DFT results

formula; system; functional; remark; result
the reaction Co(CH2CHCH2)(CO)3(g) + 2 SiH3N(CH3)2(g) → CoSi2(s) + CH3CHCH2(g) + 2 HN(CH3)2(g) + 3 CO(g) + 3/2 H2(g); -; RPBE//rev-vdW-DF2; this method missed its lab check, putting depositions too far uphill; "electronic reaction energy 0.44 eV; reaction free energy with each gas at 1 bar (200 °C) -2.39 eV; reaction free energy with each gas at 1 bar (300 °C) -2.97 eV; reaction free energy with each gas at 1 bar (400 °C) -3.55 eV"
aqueous [Ru(C₂H₈N₂)(OH)(H₂O)₃]²⁺ ion; "octahedral, doublet, ligand bound by 2 amine N; ligand, in any protonation state: ethylenediamine"; ωB97M-V/SMD//B3LYP-D4 with 12 explicit outer waters; -; total intrinsic atomic orbital charge on the outer waters 0.40 e
the aqueous cleavage of the Ge-Ge bond of Ge(GeH3)(OH)2-GeH3 (a cluster model of germanium) by OH⁻; 3 further explicit waters, etchant at 1 mol/L, associative path; LC-ωPBE-D3(BJ)/SMD//B3LYP-D4; this method missed its lab check; "Gibbs energy of the reactant complex relative to the separated reactants (25 °C) 17.9 kJ/mol; Gibbs energy of the first transition state relative to the separated reactants (Ge-O forms and H transfer, 25 °C) 44.9 kJ/mol; Gibbs energy of the first intermediate relative to the separated reactants (adduct, 25 °C) 38.1 kJ/mol; Gibbs energy of the second transition state relative to the separated reactants (Ge-Ge breaks, 25 °C) 79.1 kJ/mol; Gibbs energy of the second intermediate relative to the separated reactants (with the bond broken and a new group on the center, 25 °C) 67.1 kJ/mol; Gibbs energy of the third transition state relative to the separated reactants (H transfer, 25 °C) 87.2 kJ/mol"
gas-phase reaction SnH3Et → SnH3 + Et; -; PBE0-D3(BJ); -; "bond dissociation enthalpy at 298 K 258.9 kJ/mol; reaction entropy at 298 K and 1 bar 171 J/(mol K)"